Calculated properties

uncovered (110) face of molybdenum, surface Mo atom (bonded to 10 Mo, and to Cl and W of the adsorbate; level with the adsorbate-free surface's top heavy atom; one of 2 alike) beside intact adsorbed WCl5, coverage 0.89 per nm² by r²SCAN+rVV10 (remark: at best metastable, as a reacted form is lower) => shortest Mo–Mo bond 2.65 Å, largest bonded Mo–Mo distance 3.19 Å, d(Mo–Cl_ads) 2.52 Å, d(Mo–W_ads) 2.59 Å